When a neutral aluminum vacancy (3-fold site) in orthorhombic PtAl3 [Cmcm] (aluminum-rich, 32 atoms/cell) is calculated with r²SCAN, the formation energy is 1.29 eV.